DFT results

r2SCAN+rVV10//rev-vdW-DF2 run on the reaction CH3OH* + F* → CH3O* + HF* on Mo(111) (remark: not checked against measurements) finished: reaction energy at infinite separation of the adsorbed species = 0.34 eV
rev-vdW-DF2 run on *Ru(CH2CHCH2)2 + *O → *Ru(CH2CHCH2) + *CH2CHCH2O on Ru(0001) (remark: this method puts whole depositions too far uphill) finished: reaction energy at infinite separation of the adsorbed species = 0.84 eV
HSE06-D3(BJ)//r2SCAN+rVV10 run on a-SiO2 (4.1 OH/nm²), reaction O-[C6H15Si]* + HfCp(NMe2)3 → O-Hf(C5H5)(NMe2)2* + [C6H15Si]NMe2 (HfCp(NMe2)3 = (cyclopentadienyl)tris(dimethylamido)hafnium) at a full inhibitor layer of butyl(dimethylamino)dimethylsilane (bound by SiMe2(nBu)(NMe2) + H* → SiC6H15* + C2H7N; 2.1 per nm²), cell footprint 1.45 nm² (remark: not checked against measurements; a spectator ligand has slipped on or left its metal; one patch of a glass that a learned potential made; the slab has a lower form) finished: energy of the adsorbed products relative to the separated reactants = 1.73 eV